{"compound": "RbMg2AsSe", "space_group": "I-4m2", "system": "under biaxial strain of -1.5% in the (001) plane", "method": "r2SCAN", "lowest optical-branch frequency at the BZ center (negative for an imaginary mode) [cm-1]": 28.45}
{"compound": "InGaP2", "space_group": "P3m1", "method": "GFN1-xTB (tight binding)", "lowest optical-branch frequency at the BZ center (negative for an imaginary mode) [cm-1]": 54.09}
{"compound": "CoFe", "space_group": "P-6m2", "method": "MEAM (force field)", "lowest optical-branch frequency at the BZ center (negative for an imaginary mode) [cm-1]": 149.7}
{"compound": "stannous sulfide", "system": "isolated sheet, using the SnSe cell parameters", "method": "SevenNet-0 (machine-learned potential)", "lowest optical-branch frequency at the BZ center (negative for an imaginary mode) [cm-1]": 51.58}
{"compound": "HfSi7C8", "space_group": "P3m1", "method": "SevenNet-l3i5 (machine-learned potential)", "lowest optical-branch frequency at the BZ center (negative for an imaginary mode) [cm-1]": 44.15}
{"compound": "CdZnSeTe", "space_group": "Pmm2", "system": "+2% biaxial strain in the (001) plane, other dimensions held", "method": "Stillinger-Weber (force field)", "lowest optical-branch frequency at the BZ center (negative for an imaginary mode) [cm-1]": 96.04}
{"compound": "Mg4ZrN4", "space_group": "P-43m", "method": "PBE", "lowest optical-branch frequency at the BZ center (negative for an imaginary mode) [cm-1]": 202.8}
{"compound": "PbLa2Cu2O6", "space_group": "I4/mmm", "method": "SevenNet-0 (machine-learned potential)", "lowest optical-branch frequency at the BZ center (negative for an imaginary mode) [cm-1]": -30.17}
{"compound": "La2YSc3O9", "space_group": "P3m1", "method": "MACE-MPA-0 (machine-learned potential)", "lowest optical-branch frequency at the BZ center (negative for an imaginary mode) [cm-1]": 34.40}
{"compound": "copper monoxide", "space_group": "P42/mmc", "method": "LDA", "lowest optical-branch frequency at the BZ center (negative for an imaginary mode) [cm-1]": 172.6}
{"compound": "ZrTiSiGe", "space_group": "Pmm2", "method": "PET-OMat-S (machine-learned potential)", "lowest optical-branch frequency at the BZ center (negative for an imaginary mode) [cm-1]": -31.08}
{"compound": "Li6PBi", "space_group": "P-6m2", "system": "+1.5% biaxial strain in the (0001) plane, other dimensions held", "method": "PET-OMAD-S (machine-learned potential)", "lowest optical-branch frequency at the BZ center (negative for an imaginary mode) [cm-1]": 74.85}